First-principles data

Y2PdAl [Fm-3m] by DFT (r2SCAN) -> average volume per atom 22.9 Å^3/atom